formula, symmetry, method, Bi 6s PDOS per atom integrated over occupied states, mean energy of the filled bismuth 6s states measured from the valence band edge [eV], Bi 6p PDOS per atom integrated over occupied states, mean energy of the filled bismuth 6p states measured from the valence band edge [eV], Sn 5s PDOS per atom integrated over occupied states, mean energy of the filled tin 5s states measured from the valence band edge [eV]
SrBi2SnO6, R3, DFT-r2SCAN, 1.8, -8.40, 1.4, -3.39, 0.7, -6.10